Simulation summary

| Formula | Space group | Case | Theory | Remark | Result |
|---|---|---|---|---|---|
| Hg<sub>2</sub>Mg<sub>2</sub>S<sub>3</sub>Se | Pmm2, No. 25 | - | PET-MAD-S 1.6 (machine-learned potential) | - | polycrystalline shear modulus in the Voigt-Reuss-Hill approximation 16.82 GPa; polycrystalline Young's modulus (Hill) 45.69 GPa; Poisson's ratio (Voigt–Reuss–Hill average) 0.358; v<sub>L</sub> (polycrystal) 3.846 km s⁻¹; transverse sound velocity v<sub>t</sub> of the polycrystalline aggregate 1.808 km s⁻¹; elastic-constant Debye temperature T<sub>D</sub> 206.6 K |
| Os<sub>2</sub>B<sub>3</sub> | P6<sub>3</sub>/mmc, No. 194 | - | DFT (PBEsol) | - | DOS within ~0.2 eV of E<sub>F</sub> 0.188 states/eV per atom; polycrystalline shear modulus in the Voigt-Reuss-Hill approximation 214.7 GPa; polycrystalline Young's modulus (Hill) 538.3 GPa; stiffness matrix element C11 562.7 GPa; stiffness matrix element C12 212.9 GPa; stiffness matrix element C13 219.1 GPa |
| La<sub>2</sub>CaAl | P4/mmm, No. 123 | - | HISS+SOC | - | DOS within ~0.2 eV of E<sub>F</sub> 0.923 states/eV per atom; Fermi-surface average of v<sub>F</sub> 2.476 10⁵ m/s |
| ordered Mg<sub>0.75</sub>Cd<sub>0.25</sub>O | P-6m2, No. 187 | - | r2SCAN-L | - | enthalpy of formation -2.34 eV atom⁻¹ |
| SnSi5C6 | Pmm2 | - | DFT (PBEsol) | - | bulk modulus B 204 GPa |
| titanium monoarsenide (TiAs) | P6<sub>3</sub>/mmc, No. 194 | at p = 2.5 GPa | r2SCAN-L | - | volume 17.0 A^3/atom |
| TaZr2Si3C6 | P3m1 | - | PET-MAD-S 1.6 (machine-learned potential) | - | volume 13.0 A^3/atom |
| LaZn<sub>4</sub>In | Cmmm, No. 65 | in the unit cell of LaCu<sub>4</sub>In | DFT (r2SCAN) | - | dimensionless electron–phonon coupling λ<sub>el</sub>-ph 0.244; electron mean free path at 300 K 14.91 nm |
| Rb<sub>2</sub>AgAuS<sub>2</sub> | P-6m2, No. 187 | - | DFT (r2SCAN) | - | enthalpy of formation -0.76 eV atom⁻¹ |
| HfNbMo<sub>2</sub>N<sub>4</sub> | P3m1, No. 156 | - | r2SCAN+rVV10 | - | enthalpy of formation -0.94 eV atom⁻¹ |
| AgTlSe | Pnma | -0.8% biaxial strain in the (010) plane | PET-OMAD-S (machine-learned potential) | - | energy relative to the unstrained structure 0.449 meV per atom; average in-plane stress (tensile positive) -0.364 GPa |
| MoMn<sub>2</sub>Al | Fm-3m, No. 225 | biaxially strained by -4.5% in the (001) plane, cell otherwise fixed | MACE-MPA-0 (machine-learned potential) | without LO-TO splitting | maximum zone-center phonon frequency (no LO-TO splitting) 407 cm⁻¹ |
| LaAg<sub>5</sub>F<sub>8</sub> | I-4m2, No. 119 | - | DFT (PBEsol) | - | stiffness matrix element C33 143.0 GPa; stiffness matrix element C44 6.96 GPa; Poisson's ratio (Voigt–Reuss–Hill average) 0.436; v<sub>L</sub> (polycrystal) 3.619 km s⁻¹; transverse sound velocity v<sub>t</sub> of the polycrystalline aggregate 1.223 km s⁻¹; elastic-constant Debye temperature T<sub>D</sub> 167.9 K |
| Ge<sub>2</sub>BiAsTe<sub>5</sub> | Cm, No. 8 | - | MACE-MPA-0 (machine-learned potential) | without LO-TO splitting | maximum zone-center phonon frequency (no LO-TO splitting) 173 cm⁻¹ |
| RbCs2K2F5 | C2/m | - | DFT (PBEsol) | doubtful | harmonic mean of the directional hole effective masses 5.280 m₀ |
| Sc<sub>3</sub>Zn<sub>2</sub>Ge | P-3m1, No. 164 | - | PET-MAD-S 1.6 (machine-learned potential) | - | bulk modulus B 77 GPa |